DFT results

K2NaBi (F-43m)
functional: hybrid DFT (HSE06)
calculated minimum direct band gap: 0.581 eV